Crystal  Symmetry  Case  experiment  Theory  Remark  Result
Ir<sub>2</sub>Si  Pnma, #62  iron substitutional on silicon, 1 in 8  -  r²SCAN+rVV10  -  DOS near E<sub>F</sub> (about ±0.4 eV) 0.467 states/eV per atom; spin polarisation of the electronic states near the Fermi level 5.67 %; total spin magnetic moment of the cell 4.345 μ_B; largest on-site spin moment 3.317 μ_B
Ag<sub>3</sub>NbS<sub>2</sub>Se<sub>2</sub>  Cmm2, #35  molybdenum substitutional on niobium, 1 in 4  -  hybrid DFT (HSE06)  -  calculated E<sub>LUMO</sub> − E<sub>HOMO</sub> 1.143 eV; total spin magnetic moment of the cell 1 μ_B; largest on-site spin moment 0.830 μ_B
Mg<sub>4</sub>LaIr<sub>2</sub>  P4<sub>2</sub>/mnm, #136  (100)-oriented surface, 12.6 Å film  -  DFT (r2SCAN)  -  mean NN distance 2.691 Å; slab thickness between the outermost nuclei 11.45 Å; minimum nearest-neighbour distance 2.559 Å
ScNb<sub>2</sub>B<sub>4</sub>  Immm, #71  (100)-oriented surface, 7.8 Å film  -  N12  -  DOS near E<sub>F</sub> (about ±0.2 eV) 0.484 states/eV per atom
Sr<sub>3</sub>Al<sub>2</sub>Ge<sub>2</sub>  Immm, #71  (010)-oriented surface, 9.6 Å film  -  PET-OMat-S (machine-learned potential)  -  E<sub>surf</sub> 0.63 J m-2
CaPtN  P4<sub>2</sub>/mmc, #131  neutral nitrogen vacancy, 24-atom cell  -  OFR2  -  DOS near E<sub>F</sub> (about ±0.4 eV) 0.296 states/eV per atom
Zn<sub>3</sub>SbI<sub>3</sub>  Pm, #6  bismuth substitutional on antimony, 1 in 4  -  r²SCAN+SOC  doubtful: it includes the strain energy of another functional's geometry  substitution energy E<sub>sub</sub> 0.65 eV
beta-calcium tetraborate  -  -  -  hybrid DFT (HSE06)  -  calculated max. energy gap near E<sub>F</sub> 8.543 eV; calculated E<sub>LUMO</sub> − E<sub>HOMO</sub> 8.543 eV
NiTeO<sub>4</sub>  P-1, #2  neutral oxygen vacancy (next to 2 Ni and 1 Te), 36-atom cell, from the pure elements  -  DFT (PBEsol)  doubtful: it relaxed to a cell whose proportions differ from the given one's by over 8%  E<sub>f</sub> 1.36 eV
ramsdellite-type titanium dioxide  -  copper substitutional on titanium, 1 in 8  -  DFT (r2SCAN)  -  substitution energy E<sub>sub</sub> 9.94 eV
TiRhGe  P6<sub>3</sub>/mmc, #194  (11-20)-oriented surface, 8.6 Å film  -  hybrid DFT (HSE06)  -  vacuum work function 4.38 eV
Y<sub>2</sub>Ni<sub>2</sub>Sn  Immm, #71  (010)-oriented surface, 11.1 Å film  -  MACE-MPA-0 (machine-learned potential)  -  E<sub>surf</sub> 1.18 J m-2
HfPd<sub>5</sub>In<sub>4</sub>  P4/mmm, #123  neutral indium vacancy (next to 6 In and 8 Pd), 40-atom cell, from the pure elements  -  MS1  doubtful: it includes the strain energy of another functional's geometry  E<sub>f</sub> 1.76 eV
CaMgIn  Pnma  neutral Ca-on-Mg antisite, 24-atom cell  -  DFT (PBEsol)  -  DOS near E<sub>F</sub> (about ±0.4 eV) 0.648 states/eV per atom
Hf<sub>4</sub>NbMoN<sub>6</sub>  Amm2, #38  -  -  DFT (r2SCAN)  -  cell length a 5.506 Å; lattice constant b 9.208 Å; c-axis length 5.294 Å; density ρ 12.21 g/cm^3; mean NN distance 2.221 Å; avg. distance from N to its 6 NNs 2.241 Å
GaAl<sub>4</sub>N<sub>5</sub>  I-4, #82  (100)-oriented surface, 7.0 Å film  -  PBEsol+D3(BJ)  doubtful: it includes the strain energy of another functional's geometry  E<sub>surf</sub> 4.73 J m-2
ScCuOS  R-3m, #166  chlorine substitutional on oxygen, 1 in 8  -  SevenNet-0 (machine-learned potential)  -  substitution energy E<sub>sub</sub> 3.62 eV
Ru<sub>4</sub>FeGa<sub>5</sub>  P4/mmm, #123  (110)-oriented surface, 4.2 Å film  -  DFT (r2SCAN)  doubtful  spin polarisation of the electronic states near the Fermi level -35.63 %
Hf<sub>4</sub>GaSnN<sub>2</sub>  P-6m2, #187  -  -  PET-OMAD-S (machine-learned potential)  -  shear modulus (VRH average) 76.89 GPa; E<sub>VRH</sub> 197.1 GPa; second-order elastic constant C<sub>11</sub> 240.2 GPa; second-order elastic constant C<sub>12</sub> 90.55 GPa; second-order elastic constant C<sub>13</sub> 115.5 GPa; second-order elastic constant C<sub>33</sub> 228.3 GPa
Hf<sub>3</sub>TiTa<sub>4</sub>Cr<sub>4</sub>  P2/m, #10  -  -  DFT (r2SCAN)  -  E<sub>form</sub> 0.28 eV atom⁻¹
In<sub>2</sub>Al<sub>2</sub>P<sub>3</sub>As  Cm, #8  tin substitutional on arsenic, 1 in 4  -  r²SCAN+D3(BJ)-ATM  doubtful: the moment doesn't fit the electron count, so bands are partly filled on this k-mesh  total spin magnetic moment of the cell 0.631 μ_B; largest on-site spin moment 0.097 μ_B
MoPt2-type WPt<sub>2</sub>  -  -  -  hybrid DFT (HSE06)  doubtful: it includes the strain energy of another functional's geometry  E<sub>form</sub> -0.40 eV atom⁻¹
rutile vanadium dioxide  -  (101)-oriented surface, 4.8 Å film  VO2 (P21/c): work function 4.81 eV  DFT (PBEsol)  -  vacuum work function 5.07 eV
Zr<sub>3</sub>Ni<sub>2</sub>Si<sub>4</sub>  C2/m, #12  (010)-oriented surface, 7.8 Å film  -  DFT (r2SCAN)  -  DOS near E<sub>F</sub> (about ±0.2 eV) 0.447 states/eV per atom